{"formula": "wurtzite ZnO", "sg": "P63mc", "case": "S on O's site next to S on O's site, charge +1, spin 1/2, about Cs symmetry, nucleus: Zn with 3 O at 1.94 to 1.95 Å and 1 S at 2.28 Å, 2.28 Å from the atom with the most spin, mean of 2 alike", "xc": "r2SCAN on HSE06 geometries", "remark": "this charge is never the stable one", "CQ(⁶⁷Zn) [MHz]": 14.6, "site spin magnetisation (Voronoi-cell integration) [electrons]": 0.004}